{"compound": "Cd4HgO5", "space_group": "C2/m", "system": "+3.6% biaxial strain in the (001) plane", "method": "r2SCAN", "remark": "doubtful", "strain energy [meV atom⁻¹]": 16.33}